First-principles data

trigonal CoAs2O6 (P-31m), (10-11)-oriented surface, 6.1 Å slab by EV93 (remark: not the ground state) -> magnetic moment 0.33 μB/atom
LaPdCd (P-62m), (10-10) surface, 19.8 Å film by HSE06 (remark: doubtful: it includes the strain energy of another functional's geometry) -> surface energy 1.08 J/m2
MgFe6Ge4 (R-3m), (0001) surface, 6.5 Å film by r2SCAN -> work function 4.90 eV
cubic NbVW2 (F-43m), Nb_W^{×} defect (next to 4 V and 4 W), pure-element reservoirs, 32-atom supercell by PBEsol -> formation energy 0.30 eV
rocksaline MgMoN2, Lu_Mg defect, 1 of 8 replaced by PET-OMAD-S (machine-learned potential) -> substitution energy -0.43 eV
triclinic SbBO3 (P-1), sheet, layer count 2 by HSE06+D3(BJ) -> ionization potential 6.57 eV
cubic MgZrRhAl (F-43m), Mg_Rh^{×} defect, 32 atoms/cell by HSE06 -> calculated widest gap near the Fermi level 0.412 eV, calculated gap between filled and empty levels 0.000 eV
niobium(IV) sulfide (NbS2), sheet by PBEsol -> work function 5.41 eV